DFT results

We ran DFT (PBEsol) on a (100)-oriented surface of orthorhombic MnP (Pnma) (5.1 Å film) and found that its work function φ is 4.94 eV.